Calculated properties

We ran r2SCAN+rVV10 on a Ga atom (in C2H7GaNO; bonded to O and N, and to 2 O of the surface) of the adsorbed product of the step O-Ga(NMe2)2* + H2O → O-Ga(NMe2)(OH)* + HNMe2 (earlier: Ga(NMe2)3 monomer binds at O-H and loses NMe2 as HNMe2) on a-InGaZnO4 (6.9 OH/nm²) (θ = 0.86 nm⁻²) (remark: one small patch, and a learned potential made the glass; the surface is metastable, as it has a lower form; the product may have lower forms) and found that its bond length Ga-O is 1.82 Å, its bond length Ga-N is 2.01 Å, its shortest bond length Ga-O (to the surface) is 1.81 Å, its longest bond length Ga-O (to the surface) is 1.88 Å and its height above the adsorbate-free surface's top heavy atom is -0.4 Å.